At the HISS level, AgAuRhY in Pmmm (remark: doubtful) shows a density of states within about 0.4 eV of the Fermi energy of 0.167 states/eV per atom. According to DFT (r2SCAN), the neutral C vacancy (V_C) in Ta4CN in C2/m (calculated in a cell of 36 atoms) has a density of states within about 0.4 eV of the Fermi energy of 0.420 states/eV per atom. According to hybrid DFT (HSE06), a neutral Mg vacancy in MgScTiS4 in Imma (28-atom cell) has a density of states within about 0.4 eV of the Fermi energy of 0.012 states/eV per atom, a net μ_spin per cell of 2 μ_B and a highest spin moment of any atom of 0.464 μ_B. According to hybrid DFT (HSE06), a neutral interstitial N atom (N_i) in In12AgMg3 in P4/mmm (calculated in a cell of 32 atoms) has a density of states within about 0.4 eV of the Fermi energy of 0.356 states/eV per atom. According to DFT (r2SCAN), Sc incorporated on the Zr sublattice (Sc_Zr) in Zn3Zr in P63/mmc (sublattice concentration 1/6) has a density of states within about 0.4 eV of the Fermi energy of 0.381 states/eV per atom. According to hybrid DFT (HSE06), a neutral Bi-on-Yb antisite (Bi_Yb) in Bi2YbO4Br in P4/mmm (calculated in a cell of 32 atoms) has a density of states within about 0.4 eV of the Fermi energy of 0.206 states/eV per atom. At the DFT (r2SCAN) level, Sc5SbTe4 in I4/m shows a density of states within about 0.4 eV of the Fermi energy of 0.699 states/eV per atom. According to DFT-LDA, Ag incorporated on the Ni sublattice (Ag_Ni) in Al3NiCoIr in P3m1 (sublattice concentration 1/6) has a density of states within about 0.4 eV of the Fermi energy of 0.577 states/eV per atom, a net μ_spin per cell of 0.005 μ_B and a highest spin moment of any atom of 0.001 μ_B. At the OFR2 level, Cd incorporated on the Ag sublattice (Cd_Ag) (site 13 of 17) in Cu3Ag17 in P1 (sublattice concentration 1/34) shows a density of states within about 0.4 eV of the Fermi energy of 0.260 states/eV per atom. At the DFT (r2SCAN) level, a neutral interstitial H atom (H_i) in NbZnF6 in P312 (calculated in a cell of 24 atoms) shows a density of states within about 0.4 eV of the Fermi energy of 0.754 states/eV per atom. According to vdW-DF3-opt2, a neutral Se-on-Cu antisite (Se_Cu) in Cu3Ba4O6Se in Im-3m (calculated in a cell of 28 atoms) has a density of states within about 0.4 eV of the Fermi energy of 0.182 states/eV per atom. According to hybrid DFT (HSE06), a neutral Al-on-Ga antisite (Al_Ga) (site 4 of 4) in Al2Ga2N3As in Cm (calculated in a cell of 32 atoms) has a density of states within about 0.4 eV of the Fermi energy of 0.031 states/eV per atom.